Calculated properties

r2SCAN run on Al15Mg2Sr2 (R-3m) finished: DOS(EF) = 0.34 per eV per atom
r²SCAN+rVV10 run on Ag2MgS4Sb (I-4) finished: DOS(EF) = 0.26 per eV per atom
r2SCAN run on AlCu6Y12 (Im-3) finished: DOS(EF) = 0.49 per eV per atom
r2SCAN run on AgBaInSn2 (I-4m2) finished: DOS(EF) = 0.20 per eV per atom
r2SCAN run on Sc2Co3Si4 (Cmce) finished: DOS(EF) = 0.47 per eV per atom
r2SCAN run on Ga2La3Zn (P4/mmm) finished: DOS(EF) = 0.76 per eV per atom
r2SCAN run on MnZn2 (I41/amd) finished: DOS(EF) = 0.54 per eV per atom
r2SCAN run on BiIn2Ti5 (I4/mmm) finished: DOS(EF) = 0.64 per eV per atom
r2SCAN run on InSi3Sr2Zn4 (P-4m2) finished: DOS(EF) = 0.22 per eV per atom
r2SCAN run on CuGe4Ni15 (P4/mmm) finished: DOS(EF) = 0.70 per eV per atom
r2SCAN run on Ti4V2C3As3 (C2/c) finished: DOS(EF) = 0.51 per eV per atom
r²SCAN+rVV10 run on As2Se3SnY6 (C2/m) finished: DOS(EF) = 0.29 per eV per atom
r2SCAN run on AlFe2W (P4/mmm) finished: DOS(EF) = 0.45 per eV per atom
r2SCAN run on MgPtSr (P-62m) finished: DOS(EF) = 0.32 per eV per atom
r2SCAN run on La5SrZn4 (P4/mmm) finished: DOS(EF) = 0.81 per eV per atom
r2SCAN run on HfIrPtZn (F-43m) finished: DOS(EF) = 0.51 per eV per atom